PET-OMat-S (machine-learned potential) predicts that InB3N2As2 (R3m) has a lowest optical phonon at the zone centre (negative if imaginary) of -197.1 cm⁻¹.